HfTi4C2N3 [I4mm], (110) surface, 8.6 Å film by DFT-PBEsol → work function 3.19 eV
Al3In2P3As2 [Imm2, no. 44], (100) face, 8.1-Å-thick slab by r2SCAN+D3(BJ)-ATM → ionization energy 5.57 eV
Ga5Mg2 [I4/mmm, no. 139], neutral Mg vacancy (VMg), 28-atom simulation cell by DFT-HSE06 → DOS within ~0.4 eV of EF 0.261 states/eV per atom
HgCd2Se2Te [Cm, no. 8], neutral Hg on the Cd site (HgCd) (next to 2 Se and 2 Te), 36-atom simulation cell by DFT-HSE06 → average outward breathing displacement of the defect's nearest neighbours 0.009 Å, greatest distance moved by any host atom 0.026 Å
CrP4 [C2/c] by PET-OMat-S (machine-learned potential) → cell volume per atom 14.8 Å^3/atom
TaVPt6 [P4/mmm], neutral Ta-on-Pt antisite (next to 8 Pt and 4 V), 32-atom cell by PBEsol+DMFT → largest screened d-shell local moment in the paramagnetic phase 2.121 Bohr magnetons, largest instantaneous d-electron local moment 2.619 Bohr magnetons
Ag2CoSc6 [Amm2, no. 38], Zr substituting for Sc (ZrSc) (site 2 of 4), 1-in-18 replacement by DFT-PBEsol → ΔE_sub -0.08 eV
Sr8TeSe3H8 [C2/m] by PET-OMat-S (machine-learned potential) → shear sound speed (polycrystalline) 2.072 km/s, θD from elastic constants 249.1 K
FeCo2Si [Fm-3m, no. 225], Ge substituting for Si (GeSi), 1-in-8 replacement by DFT-r2SCAN → ΔE_sub 0.87 eV
Zn2Cu4Si2TeSe7 [P1, no. 1] by DFT-r2SCAN (remark: doubtful) → hole effective mass (harmonic mean over directions) 0.367 m₀
CuAl2-type NiTa2, Pd substituting for Ni (PdNi), 1-in-8 replacement by DFT-HSE06 (remark: doubtful: it includes the strain energy of another functional's geometry) → ΔE_sub 0.19 eV
thortveitite-type In2Si2O7, Sb substituting for In (SbIn), 1-in-10 replacement by DFT-PBEsol → ΔE_sub 1.43 eV
Rb2GeClI3 [Immm, no. 71] by DFT-r2SCAN → bulk elastic modulus 16 GPa
Cd5SSeTe3 [Cm, no. 8] by DFT-PBEsol → bulk elastic modulus 46 GPa
AlPt5Si [P4/mmm, no. 123], Zn substituting for Al (ZnAl), 1-in-4 replacement by DFT-r2SCAN → unit-cell edge length a 3.902 Å, c-axis length 6.936 Å, average distance from the impurity site to the 12 nearest atoms 2.789 Å, relative change in volume per atom 0.174 %
HfSrO3 [Pnma, no. 62] by DFT-HSE06 → unit-cell edge length a 5.801 Å, cell length b 8.164 Å, c-axis length 5.764 Å [measured: a = 4.069 Å (perovskite, pseudocubic cell, on the paper's own axes)]
TaTi3C2N2 [R-3m, no. 166], (11-20) face, 7.6-Å-thick slab by SCAN+rVV10 → work function 3.60 eV
MgBeGe2N4 [Ama2, no. 40] by DFT-PBEsol (remark: doubtful: two programs disagree under PBEsol) → E_f -0.61 eV atom⁻¹
MgBa2S2I2 [I4/mmm, no. 139], (100) face, 9.9-Å-thick slab by HISS → calculated direct gap Eg,dir 4.222 eV
Ni2Cu2AuZr [Imm2, no. 44] by HLE17 (remark: doubtful: the average over energy may be far from the value at the Fermi level itself, and can even change the other way) → DOS within ~0.4 eV of EF 0.493 states/eV per atom
CuAuPtTi [I-4m2, no. 119], (100) face, 11.7-Å-thick slab by r2SCAN+SOC → calculated energy gap 0.00 eV
RhNaK2F6 [Fm-3m, no. 225], (110) face, 5.9-Å-thick slab by DFT-HSE06 → calculated direct gap Eg,dir 4.434 eV
CuO [P42/mmc, no. 131], F substituting for O (FO), with 5% fluorine by DFT-HSE06 → DOS within ~0.4 eV of EF 0.384 states/eV per atom
ZnNi2Sc2, (010)-cut slab, roughly 8 angstroms thick, using the ordered phase's crystallographic axes by DFT-HSE06 → work function 3.43 eV
Cu2MoTi5 [I4/mmm, no. 139] by DFT-r2SCAN → cell volume per atom 15.3 Å^3/atom
Hg2Zn3SeTe4 [Cm], Sb substituting for Te (site 3 of 4), 1 in 12 by DFT-HSE06 → calculated largest energy gap near the Fermi level 0.505 eV, calculated HOMO-LUMO gap 0.000 eV
ZrTeHI [R3m] by DFT (LDA) (remark: doubtful: it includes the strain energy of another functional's geometry) → E_f -1.07 eV atom⁻¹
Ag4Br3I [I-42m], neutral I vacancy, 32-atom cell by DFT-PBEsol (remark: doubtful) → total spin moment per cell 0.212 Bohr magnetons, largest local magnetic moment (spin contribution) 0.009 Bohr magnetons
V3Mg2O8 [C2/m, no. 12] by PET-OMat-S (machine-learned potential) → VRH shear modulus G 46.58 GPa, VRH Young's modulus 125.0 GPa, polycrystalline Poisson's ratio ν (Hill average) 0.342, polycrystalline P-wave velocity 7.137 km/s, shear sound speed (polycrystalline) 3.496 km/s, θD from elastic constants 525.0 K
RbTbCdTe3 [Cmcm], neutral Te vacancy (4-fold site), 36-atom cell by r2SCAN0 (remark: not the ground state; doubtful: the k-points may have missed a band edge, or a crossing of bands) → calculated largest energy gap near the Fermi level 3.176 eV, calculated HOMO-LUMO gap 3.176 eV
PdTi2Si2 [P4/mbm, no. 127], neutral Ti vacancy (VTi), 30-atom supercell, referenced to the pure elements by PET-OMat-S (machine-learned potential) → defect formation energy 2.46 eV
W2Si [I4/mcm] by r2SCAN-L → DOS within ~0.4 eV of EF 0.584 states/eV per atom